Simulation summary

BaP8 in P-1 | r2SCAN | theoretical band-gap energy: 1.02 eV
corundum-type Co4Nb2O9 | r2SCAN+U | theoretical band-gap energy: 2.58 eV